{"formula": "NaMnVF6", "sg": "P4_2nm, tetragonal", "xc": "r2SCAN+U", "remark": "the magnetic order is undecided", "net spin moment [μB/atom]": 0.00}